Calculated properties

PrCd (110) on a Cu (111) substrate was studied in r2SCAN+rVV10, where its work of separation equals 2.56 J/m², its shortest distance across equals 2.59 Å and its contact potential equals -1.38 eV.

P4/mmm NbIr(101) on Fm-3m Al(111) was studied in r2SCAN+rVV10, where its work of separation equals 4.38 J/m², its shortest distance across equals 2.58 Å and its contact potential equals 0.340 eV.

Within r2SCAN+rVV10, GeS (001) on a SiO$_2$ (001) (I$\bar{4}$2d) substrate, coincidence cell 2 is found to have a work of separation of 1.22 J/m², a shortest distance across of 1.86 Å and an interface dipole of -2.75 eV.

P213 PtAl(100) on Pm-3m PdCu3(110) was studied in r2SCAN+rVV10, where its work of separation equals 2.88 J/m², its shortest distance across equals 2.34 Å and its contact potential equals 0.161 eV.

rhombohedral Al$_2$O$_3$ (01$\bar{1}$2) on a SnO$_2$ (100) substrate, coincidence cell 2 was studied in r2SCAN+rVV10, where its work of separation equals 1.76 J/m², its shortest distance across equals 1.83 Å and its interface dipole equals -1.71 eV.

Within r2SCAN+rVV10, TiGe$_2$ (111) on a TiN (100) substrate is found to have a work of separation of 1.07 J/m², a shortest distance across of 2.64 Å and a contact potential of 1.61 eV.

R-3c Cr2O3(0001) on F-43m InP(111)B was studied in r2SCAN+rVV10, where its work of separation equals 1.19 J/m², its shortest distance across equals 2.12 Å and its interface dipole equals -0.791 eV.

Within r2SCAN+rVV10, Mg$_2$Ge (110) on an InAs (110) substrate is found to have a work of separation of 1.57 J/m², a shortest distance across of 2.65 Å and an interface dipole of -0.345 eV.

Within r2SCAN+rVV10, P63/mmc MoSe2(0001) on Cmc21 BaMgF4(010) is found to have a work of separation of 0.303 J/m², a shortest distance across of 3.08 Å and an interface dipole of 0.112 eV.

Within r2SCAN+rVV10, P63/mmc V2AlC(0001) on P63mc MoN(11-20) is found to have a work of separation of 5.18 J/m², a shortest distance across of 2.15 Å and a contact potential of 0.845 eV.

TbAs (100) on a Na$_2$PtO$_2$ (010) substrate was studied in r2SCAN+rVV10 (remark: this method failed a lab check: work of separation), where its work of separation equals 0.915 J/m².

Within r2SCAN+rVV10, SrNb$_4$O$_6$ (001) on a WC (10$\bar{1}$0) substrate is found to have a work of separation of 2.78 J/m², a shortest distance across of 2.27 Å and a contact potential of -2.67 eV.

CoAl (110) on a Hf$_3$Te$_2$ (001) substrate was studied in r2SCAN+rVV10, where its work of separation equals 0.713 J/m², its shortest distance across equals 2.52 Å and its contact potential equals 0.937 eV.

RbTbSe$_2$ (0001) on a CaZn$_2$As$_2$ (0001) substrate was studied in r2SCAN+rVV10, where its work of separation equals 0.268 J/m², its shortest distance across equals 3.66 Å and its interface dipole equals -1.89 eV.

Within r2SCAN+rVV10, Nb (110) on a TiAl$_3$ (001) substrate, coincidence cell 3 is found to have a work of separation of 4.32 J/m², a shortest distance across of 2.73 Å and a contact potential of 0.410 eV.

Within r2SCAN+rVV10, rhombohedral BaTiO$_3$ (11$\bar{2}$0) on a Ba$_2$MgWO$_6$ (110) substrate is found to have a work of separation of 0.841 J/m², a shortest distance across of 2.56 Å and an interface dipole of -0.206 eV.

Within r2SCAN+rVV10, hexagonal GaN (10$\bar{1}$0) on a KAuO$_2$ (011) substrate is found to have a work of separation of 1.18 J/m², a shortest distance across of 1.98 Å and an interface dipole of 1.93 eV.

In (101) on a CoSn$_2$ (101) substrate, coincidence cell 3 was studied in r2SCAN+rVV10, where its work of separation equals 1.17 J/m², its shortest distance across equals 2.55 Å and its contact potential equals -0.512 eV.

Within r2SCAN+rVV10, Nb$_2$AlC (0001) on a GaGeTe (0001) substrate (remark: this method failed a lab check: work of separation) is found to have a work of separation of 1.61 J/m².

Te$_2$SO$_7$ (010) on a tetragonal BaTiO$_3$ (100) substrate was studied in r2SCAN+rVV10, where its work of separation equals 0.227 J/m², its shortest distance across equals 2.23 Å and its interface dipole equals -0.941 eV.

TaC (100) on a LaMg$_3$ (110) substrate, coincidence cell 2 was studied in r2SCAN+rVV10, where its work of separation equals 1.98 J/m², its shortest distance across equals 2.16 Å and its contact potential equals -0.00690 eV.

Within r2SCAN+rVV10, HfS$_2$ (0001) on a rhombohedral InSe (0001) substrate is found to have a work of separation of 0.239 J/m², a shortest distance across of 3.49 Å and an interface dipole of 0.0967 eV.

Within r2SCAN+rVV10, Pd (110) on a BiCuS$_2$ (100) substrate, coincidence cell 2 (remark: this method failed a lab check: work of separation) is found to have a work of separation of 2.42 J/m².

Within r2SCAN+rVV10, Au (111) on a GdAlO$_3$ (110) substrate, coincidence cell 2 (remark: this method failed a lab check: work of separation) is found to have a work of separation of 0.832 J/m².

ZnF$_2$ (100) on a hexagonal MoTe$_2$ (0001) substrate was studied in r2SCAN+rVV10, where its work of separation equals 0.276 J/m², its shortest distance across equals 3.20 Å and its interface dipole equals 0.304 eV.

AgIn$_5$Se$_8$ (001) on a SrSnO$_3$ (010) substrate was studied in r2SCAN+rVV10, where its work of separation equals 0.692 J/m², its shortest distance across equals 2.23 Å and its interface dipole equals -0.361 eV.

Within r2SCAN+rVV10, P63/mmc AlTi4N3(0001) on Pnma GdGaO3(110) (remark: this method failed a lab check: work of separation) is found to have a work of separation of 3.50 J/m².

NiAl (110) on a Sb (01$\bar{1}$5) substrate, coincidence cell 3 was studied in r2SCAN+rVV10, where its work of separation equals 1.20 J/m², its shortest distance across equals 2.53 Å and its contact potential equals 0.723 eV.

Within r2SCAN+rVV10, TaRu (110) on an InN (10$\bar{1}$0) substrate (remark: this method failed a lab check: work of separation) is found to have a work of separation of 3.85 J/m².

WC (10$\bar{1}$0) on a SrBiO$_3$ (010) substrate was studied in r2SCAN+rVV10 (remark: this method failed a lab check: work of separation), where its work of separation equals 2.16 J/m².

Within r2SCAN+rVV10, P-31m SrSb2O6(11-20) on P312 SrGeTeO6(11-20) is found to have a work of separation of 2.89 J/m², a shortest distance across of 1.88 Å and an interface dipole of 0.118 eV.

Si$_2$CN$_4$ (100) on a BeSiN$_2$ (010) substrate was studied in r2SCAN+rVV10, where its work of separation equals 2.28 J/m², its shortest distance across equals 1.72 Å and its interface dipole equals -0.351 eV.